Calculated properties

Calculations on a vacant In site in indium gallium antimonide (InGa2Sb3) (space group Cc, no. 9) (in the growth environment that most promotes this defect) with r2SCAN+rVV10 with HSE06 band edges yield a formation energy in the 0 charge state with the Fermi level at the valence band maximum of 2.22 eV, a formation energy in the -1 charge state with the Fermi level at the valence band maximum of 2.41 eV and a formation energy in the -3 charge state with the Fermi level at the valence band maximum of 3.02 eV.
Calculations on C18H10FeN6Pd (space group Pnnm) with r2SCAN+rVV10 yield a hull distance of 350 meV atom⁻¹, an energy of cohesion of 5.37 eV/atom and a D_calc of 1.85 g/cc.
With DFT-r2SCAN, we obtain for a (001)-oriented surface of alpha-sodium amide (space group Fddd, no. 70) (Na-terminated, with 2 H beneath) a calculated surface band gap of 1.85 eV.
Calculations on As and V on each other's sites in VAs2 (space group C2/m) (charge: 0) with DFT-r2SCAN yield a close anti-site pair energy of 3.97 eV.